DFT results

Calculations on a (10-11) slab of MgSnP (thickness: approx. 8 Å, indexing: ordered cell, substitution: Ge for outermost Sn) with LDA yield a calculated band gap of 0.00 eV.

With HSE06, we obtain for LiCu4Zn4 (space group I4/mmm) a calculated band gap of 0.00 eV.

Calculations on the (010) HgGa2Se2 surface (space group C2/m) (7.5-Å-thick slab) with HSE06 yield a calculated band gap of 1.01 eV.

With HSE06, we obtain for Cu4MnTe4 (space group I-42m) a calculated band gap of 0.00 eV.

Calculations on the (110) surface of Hf2Nb2CN3 (space group P2/m) (10.7 Å film) with r²SCAN yield a calculated band gap of 0.00 eV.

With HSE06, we obtain for Cs8Ag3AuBi4 (space group C2/m) a calculated band gap of 1.34 eV.

Calculations on MgRuCo2C (space group P4/mmm) with GGA-PBEsol yield a calculated band gap of 0.00 eV.

Calculations on ordered Al0.25In0.5Ga0.25N (space group I-4) with GGA-PBEsol yield a calculated band gap of 0.95 eV.

Calculations on the (111) ordered Mg2Si0.25Sn0.75 surface (space group Pm-3m) (7.7-Å-thick slab) with GW (G₀W₀@r²SCAN) yield a calculated band gap of 1.10 eV.

Calculations on a two-dimensional structure of AgGeSeS2 (space group C2/m) (1L nanosheet) with rVV10 yield a calculated band gap of 0.00 eV.

With HSE06, we obtain for a (100) slab of MgNi2Si2 (thickness: approx. 11 Å, indexing: ordered cell, substitution: Sc for outermost Mg) a calculated band gap of 0.00 eV.

With HISS, we obtain for the (001) AgAsS surface (space group Pnma) (5.9-Å-thick slab) a calculated band gap of 0.00 eV.

With HISS, we obtain for a (10-10) slab of Y3Sb2Te (film thickness ~11 Å, {211}-oriented with respect to the parent cubic axes, Lu in place of the outermost Y) a calculated band gap of 0.00 eV.

With HSE06, we obtain for the (110) TiMoSn surface (space group I4/mmm) (4.4-Å-thick slab) a calculated band gap of 0.00 eV.

With HSE06, we obtain for the (010) ordered Cd0.8Hg0.2S0.8Se0.2 surface (space group Cm) (4.2-Å-thick slab) a calculated band gap of 2.76 eV.

Calculations on ordered Sb2S1.5Te1.5 (space group P2/m) with HSE06+D3(BJ) yield a calculated band gap of 0.00 eV.

Calculations on the (11-20) Zr2Ni3Sn2 surface (space group R3m) (10.9-Å-thick slab) with HSE06 yield a calculated band gap of 0.00 eV.

Calculations on the (010) surface of TiMo (space group Pmmn) (14.1 Å film) with HSEsol yield a calculated band gap of 0.00 eV.

With HISS+SOC, we obtain for the (11-20) SrSnTeO6 surface (space group P312) (10.7-Å-thick slab) a calculated band gap of 4.40 eV.

Calculations on ZrICl (space group Cm) with HSE06+D3(BJ) yield a calculated band gap of 0.78 eV.

Calculations on the (11-20) SrRuOsO6 surface (space group P312) (10.5-Å-thick slab) with HSE06 (remark: doubtful) yield a calculated band gap of 1.51 eV.

Calculations on a (100) slab of Y2Zn2Al (thickness: approx. 10 Å, indexing: ordered cell, substitution: Sc for outermost Y) with HSE06 yield a calculated band gap of 0.00 eV.

Calculations on a (0001) slab of Au2Ag3 (around 12 Å thick, {111} surface in the parent cubic setting) with HSE06 yield a calculated band gap of 0.00 eV.

With HSE06, we obtain for Pb2CdO2Cl2 (space group C2/m) a calculated band gap of 3.35 eV.

With LDA, we obtain for the (110) Pd8AgGa2 surface (space group C2/m) (11.4-Å-thick slab) a calculated band gap of 0.00 eV.

Calculations on the (100) Y2ScGe2 surface (space group P4/mbm) (14.5-Å-thick slab) with HISS yield a calculated band gap of 0.00 eV.

Calculations on the (010) Ag2AlTe3 surface (space group Cc) (6.6-Å-thick slab) with HSE06 yield a calculated band gap of 0.00 eV.

Calculations on tetragonal U3Si with HSE03 yield a calculated band gap of 0.00 eV. Experimentally, it has a band gap of 0 eV (metallic, no gap).

With MS-PBEl, we obtain for the (100) CaRuP surface (space group P4/nmm) (12.1-Å-thick slab) a calculated band gap of 0.00 eV.

Calculations on Zn4Ag3 (space group I4/mmm) with AM05 yield a calculated band gap of 0.00 eV.

With r²SCAN+SOC, we obtain for La5Zn4Al (space group P4/mmm) a calculated band gap of 0.00 eV.

Calculations on the (11-20) Na4AgI5 surface (space group R-3m) (8.9-Å-thick slab) with HSE12 yield a calculated band gap of 4.07 eV.